With r²SCAN, we obtain for GaMn2Zn (P4/mmm) a bulk modulus of 90 GPa.